DFT results

| formula | space group | system | functional | remark | result |
|---|---|---|---|---|---|
| trigonal C$_{3}$Ge$_{10}$Si$_{3}$ | P3m1, no. 156 | neutral Si monovacancy (next to 4 Ge), 48 atoms per supercell | SG4 | doubtful: a label or description may not fit the structure that was computed | density of states N(E) averaged over approximately E$_{F}$ ± 0.4 eV 0.193 states/eV per atom |
| tetragonal Br$_{4}$I$_{2}$Rb$_{2}$Te | I4/m, no. 87 | - | DFT-PBEsol | - | incompressibility 11 GPa |
| Au8Ge | I4/mmm | (110) surface, 6.2 Å film | DFT-HSE06 | - | calculated band-gap energy 0.0 eV |
| corundum-type Ti2O3 | R-3c | Re substituting for Ti, 1 in 16 | DFT-PBEsol | - | density of states N(E) averaged over approximately E$_{F}$ ± 0.4 eV 0.515 states/eV per atom |
| hexagonal BPt$_{2}$ | P6$_{3}$/mmc, no. 194 | Ni incorporated on the Pt sublattice, 1/16 substitution | DFT-HSE06 | - | substitutional energy 0.3 eV |
| orthorhombic As$_{4}$Ga$_{5}$InP$_{2}$ | Pmm2, no. 25 | neutral Ga on the As site (site 3 of 4), relative to the pure elements, supercell of 24 atoms | r2SCAN+D3(BJ) | doubtful: it includes the strain energy of another functional's geometry | defect formation enthalpy ΔH$_{f}$ 1.9 eV |
| Li2UBr6 | C2/m | (010) surface, 11.7 Å film | DFT-PBEsol | doubtful: the run may have ended in a false, metastable or unconverged electronic or spin state | surface energy per unit area 0.1 J/m² |
| rhombohedral IrNi$_{2}$Sc$_{4}$ | R-3m, no. 166 | - | DFT-r2SCAN | - | lattice constant a 4.456 Å; lattice parameter c 21.76 Å |
| orthorhombic Cd$_{4}$Te$_{7}$Zn$_{3}$ | Imm2, no. 44 | neutral interstitial Cu atom, 28 atoms per supercell | rMS-RPBEl | doubtful: the moment doesn't fit the electron count, so bands are partly filled on this k-mesh | cell spin magnetic moment 0.776 μB; maximum atom-resolved spin moment 0.116 μB |
| hexagonal Pt$_{3}$U(10-10) | - | thickness t = 9.8 Å | optB86b-vdW+SOC | doubtful | workfunction 4.1 eV |
| Ta2ReS5Se | Cm | - | rVV10 | - | density of states N(E) averaged over approximately E$_{F}$ ± 0.2 eV 0.411 states/eV per atom; arithmetic mean of the Voigt and Reuss shear moduli 31.90 GPa; Young's modulus (Voigt–Reuss–Hill average) 80.04 GPa; Poisson's ratio from the Hill-averaged bulk and shear moduli 0.255 |
| CaRuZn | C2/m | - | DFT-r2SCAN | - | lattice constant a 9.247 Å; b lattice parameter 5.453 Å; lattice parameter c 5.144 Å |
| tetragonal Ni$_{5}$Ti$_{3}$ | P4/mmm, no. 123 | - | SevenNet-l3i5 (machine-learned potential) | - | arithmetic mean of the Voigt and Reuss shear moduli 44.06 GPa; Young's modulus (Voigt–Reuss–Hill average) 122.6 GPa; elastic stiffness c11 212.3 GPa; elastic stiffness c12 182.5 GPa; elastic stiffness c13 153.3 GPa; elastic stiffness c33 299.9 GPa |
| tetragonal Br$_{4}$F$_{2}$Rb$_{2}$V(101) | I4/mmm, no. 139 | thickness t = 11.6 Å | DFT-PBEsol | - | surface energy per unit area 0.1 J/m² |
| orthorhombic As$_{3}$Ga$_{6}$In$_{2}$Sb$_{5}$ | Fmm2, no. 42 | neutral Ga on the In site, relative to the pure elements, supercell of 32 atoms | DFT-r2SCAN | - | defect formation enthalpy ΔH$_{f}$ 0.0 eV |
| monoclinic HfSe$_{8}$Ti$_{2}$V | P2/m, no. 10 | - | HSE06+D3(BJ) | - | net magnetization 0.1 μB per atom |
| tetragonal Al$_{3}$Mn$_{2}$Ni(101) | P4/mmm, no. 123 | thickness t = 8.0 Å | DFT-r2SCAN | - | surface energy per unit area 2.0 J/m² |
| MgIn2HfO6 | R3 | - | HISS | - | calculated maximum bandgap in the neighbourhood of the Fermi energy 5.130 eV; calculated occupied-unoccupied gap 5.130 eV |
| chalcopyrite P$_{2}$SnZn | - | Co incorporated on the Zn sublattice, 25% Co doping | DFT-r2SCAN | - | cell spin magnetic moment 3 μB; maximum atom-resolved spin moment 2.175 μB |
| hexagonal InN$_{2}$Ti$_{4}$Zn | P-6m2, no. 187 | neutral In monovacancy, relative to the pure elements, supercell of 32 atoms | SevenNet-0 (machine-learned potential) | - | defect formation enthalpy ΔH$_{f}$ 1.2 eV |
| monoclinic Sb$_{8}$Se$_{2}$Te | C2/m, no. 12 | - | r2SCAN+rVV10 | - | calculated band-gap energy 0.0 eV |
| orthorhombic Ge$_{2}$NiSr(100) | Cmmm, no. 65 | thickness t = 8.3 Å | HSEsol | doubtful: it includes the strain energy of another functional's geometry | surface energy per unit area 1.0 J/m² |
| tetragonal As$_{4}$CaCo$_{4}$La(101) | P4/mmm, no. 123 | thickness t = 7.4 Å | DFT-r2SCAN | doubtful: the cells may be in different spin or electronic states, so their differences needn't come from the stated change | workfunction 4.5 eV |
| trigonal Al$_{3}$Ge$_{2}$NiY$_{3}$ | P31m, no. 157 | Si incorporated on the Ge sublattice, 1/6 substitution | DFT-PBEsol | - | substitutional energy 0.1 eV |